When hexagonal Mg₃Se₂Te in P6₃mc, hexagonal is calculated with PBE, the electron effective mass m* is 0.18 m_0.
We ran PBEsol on TaNb2VO10 in P-4 (remark: doubtful) and found that its electron effective mass m* is 1.05 m_0.
When rock-salt MgSe in Fm-3m is calculated with PBE, the electron effective mass m* is 0.29 m_0.
We ran PBE on monoclinic Mg₂CdHgTe₄ in Cm, monoclinic (biaxially strained by +2% in the (010) plane, cell otherwise fixed) and found that its electron effective mass m* is 0.09 m_0.
When orthorhombic CaPbTi₂O₆ in Pmm2, orthorhombic is calculated with LAK (remark: doubtful), the electron effective mass m* is 1.08 m_0.
When tetragonal HfTi₃S₈ in I4̄2m, tetragonal is calculated with AM05 (remark: doubtful: the gap is so narrow that the bands may be inverted), the electron effective mass m* is 0.22 m_0.
We ran GLLB-SC on Na2H2SbCl in Pm (at 4 GPa) and found that its electron effective mass m* is 0.18 m_0.
When orthorhombic Al₃P₂As in Imm2, orthorhombic is calculated with PBEsol (remark: doubtful), the electron effective mass m* is 0.31 m_0.
We ran rev-vdW-DF2 on trigonal GaBN₂ in P3m1, trigonal and found that its electron effective mass m* is 0.37 m_0.
When trigonal Ge₂Y₂Te₅ in P3̄m1, trigonal is calculated with r2SCAN, the electron effective mass m* is 0.70 m_0.
When WMo3Te8 in Pmm2 (-0.8% biaxial strain in the (010) plane) is calculated with rev-vdW-DF2 (remark: doubtful), the electron effective mass m* is 0.46 m_0.
We ran PBE on monoclinic Zn₂GaAl₃O₈ in Cm, monoclinic ((001)-plane biaxial strain: +1.5%) and found that its electron effective mass m* is 0.29 m_0.